Calculated properties

Compound, Space group, System, Method, Result
orthorhombic CaCl2, Pnnm, "(010) surface, 19.2 Å film", DFT-r2SCAN, mean distance to the nearest neighbour 2.719 Å; distance between the film's outermost nuclei 18.76 Å; shortest distance between two atoms 2.657 Å
(100) Pd₂GeSi surface, "Pmn2₁, No. 31", thickness t = 3.5 Å, DFT-PBEsol, mean distance to the nearest neighbour 2.328 Å; distance between the film's outermost nuclei 2.412 Å; shortest distance between two atoms 2.269 Å
ZrTiSnSe₆, "Cm, No. 8", "two-dimensional crystal, 1L nanosheet", PBE+D3(BJ), mean distance to the nearest neighbour 2.606 Å; height between the outermost atoms 3.377 Å; lattice constant a 3.709 Å; lattice constant b 19.42 Å
PtNiSi2, Pmc21, "(010) surface, 22.9 Å film", DFT (LDA), mean distance to the nearest neighbour 2.296 Å; distance between the film's outermost nuclei 21.62 Å; shortest distance between two atoms 2.239 Å
(100) MnP surface, "Pnma, No. 62", thickness t = 5.1 Å, DFT-PBEsol, mean distance to the nearest neighbour 2.272 Å; distance between the film's outermost nuclei 4.448 Å; shortest distance between two atoms 2.259 Å
GeO₂, -, "(101) thin film, thickness ≈ 7 Å, S substituted for the outermost O", DFT (LDA), mean distance to the nearest neighbour 1.942 Å; height between the outermost atoms 7.520 Å; distance from a replaced site to the nearest atom of the rest of the film 2.204 Å
Sc₂Sb₂SeTe₅, "Cm, No. 8", "two-dimensional crystal, 2 ML", PBE+D3(BJ), mean distance to the nearest neighbour 2.878 Å; height between the outermost atoms 17.65 Å; mean spacing of the layers 10.30 Å
(11-20) HfTi₂ surface, "P-6m2, No. 187", thickness t = 4.7 Å, DFT-PBEsol, mean distance to the nearest neighbour 2.713 Å; distance between the film's outermost nuclei 2.770 Å; shortest distance between two atoms 2.694 Å